Simulation summary

With r²SCAN, without spin-orbit coupling, averaged at 300 K, over all directions, we obtain for pyrochlore yttrium hafnate [Fd-3m] a ⟨mh*⟩ of 1.38 m₀.
With r²SCAN+rVV10, without spin-orbit coupling, averaged at 300 K, over all directions, we obtain for CaPb3Te4 (calcium lead telluride) [R-3m] a ⟨mh*⟩ of 0.20 m₀.
With r²SCAN+rVV10, without spin-orbit coupling, averaged at 300 K, over all directions, we obtain for BiInSe (bismuth indium selenide) [Pnma] a ⟨mh*⟩ of 0.61 m₀.
With r²SCAN, averaged at 300 K, over all directions, we obtain for Sc3In5O12 (scandium indium oxide) [Ia-3d] a ⟨mh*⟩ of 3.71 m₀.
With r²SCAN, averaged at 300 K, over all directions, we obtain for CaBi4O9 (calcium bismuth oxide) [P2/c] a ⟨mh*⟩ of 2.66 m₀.